First-principles data

Formula & Space group & Functional & a-axis lattice constant [Å] & Length of lattice vector c [Å] & Calculated density [g/cm3] & ⟨d$_{NN}$⟩ [Å] & Average distance from Pd to its 2 nearest neighbors [Å] \\
\hline
Mg$_{2}$PdH$_{4}$ & No. 139 & r2SCAN meta-GGA & 3.124 & 12.98 & 4.171 & 1.826 & 1.624 \\